Calculated properties

1. Ru$_{2}$PdZn$_{9}$ (P4/mmm): r²SCAN interband ε2 (0.5 eV) 78, interband ε2 (0.75 eV) 48, interband ε2 (1 eV) 32, interband ε2 (1.25 eV) 23, interband ε2 (1.5 eV) 18, interband ε2 (2 eV) 14
2. Hf$_{2}$CoPdCu$_{2}$Al$_{2}$ (P$\bar{4}$m2): r²SCAN field gradient Vzz (Al) -0.31 ×10²¹ V/m², field gradient's asymmetry (Al) 0.30, quadrupole coupling size (Al) 1.11 MHz, highest NQR line (Al) 0.327 MHz
3. ScZn$_{5}$ (C2/m): r²SCAN states at the Fermi level 0.33 per eV per atom
4. Rb$_{3}$La$_{3}$NpS$_{8}$ (R$\bar{3}$m): r2SCAN+rVV10 electron mass (in the ab plane) 3.6 m_e
5. Pu$_{2}$RuAg (P4/mmm): r²SCAN states at the Fermi level per eV per atom of its element (Pu 6d) 0.27, states at the Fermi level per eV per atom of its element (Pu 5f) 1.46, states at the Fermi level per eV per atom of its element (Ru 4d) 0.55, states at the Fermi level per eV per atom of its element (Ag 4d) 0.023
6. NaCo(CO3)(SO4) (P1, triclinic): HSE06 sizes of the largest moments within atomic spheres (Co) 2.19 μB, sizes of the largest moments within atomic spheres (O) 0.14 μB
7. Mg5PdIn2 (I4/mmm): r²SCAN colour CIELAB (L*) 92, colour CIELAB (a*) 0.00, colour CIELAB (b*) 2, colour CIELAB (C*) 2
8. BiTiWO$_{6}$ (C2): r2SCAN+U Curie temperature 12 K, mean field temperature 15 K, Curie Weiss temperature 15 K, magnon bandwidth 13 meV, spin wave stiffness 42 meV Å², exchange stiffness 0.14 pJ/m